Compound; Space group; System; Theory; Remark; Result
AlHf₅; #65; -; r2SCAN; -; "crystal density 12.12 g/cm³; average distance from each atom to its closest neighbor 3.071 Å; lattice parameter along the a axis 4.378 Å; b 13.21 Å; unit cell dimension c 4.355 Å; first-shell ⟨d⟩ at the Hf site 3.256 Å"
Pd2PtSn; P4/mmm; -1.5% biaxial strain in the (001) plane; HISS; doubtful: the average over energy may be far from the value at the Fermi level itself, and can even change the other way; average DOS within approximately ±0.2 eV of the Fermi level 0.197 states/eV per atom
At₂Cl; #5; -; rVV10; doubtful; direction-averaged hole mass mh (harmonic mean) 1.399 m_e
InPdNiSc; #216; -; r2SCAN; -; "crystal density 8.262 g/cm³; average distance from each atom to its closest neighbor 2.768 Å; lattice parameter along the a axis 6.392 Å; average Ni-site bond length (12 nearest neighbors) 2.911 Å"
Ti₅Mg; #187; at 10 GPa; r2SCAN+D3(BJ)-ATM; -; cell volume per atom 16 Å^3/atom
Al₂ZnPtBa; #107; -; vdW-DF-C09; -; heat of formation -0.6 eV/atom
LaGe₂Al₂; #139; -; HSE06; -; average DOS within approximately ±0.2 eV of the Fermi level 0.330 states/eV per atom
Ti6PtAu; Pm-3; on the lattice of Ti6PtIn; LDA; -; average DOS within approximately ±0.2 eV of the Fermi level 1.249 states/eV per atom